BeZnTeS (Cm, monoclinic) was studied in PBEsol+D3 (remark: doubtful: it includes the strain energy of another functional's geometry), where its energy of mixing from BeZnTe2 and BeZnS2 in the R3m structure equals 56.23 meV/atom. Be₂Zn₂TeS₃ (Cm, monoclinic) was studied in LDA (remark: doubtful: it includes the strain energy of another functional's geometry), where its energy of mixing from BeZnTe2 and BeZnS2 in the R3m structure equals 97.24 meV/atom.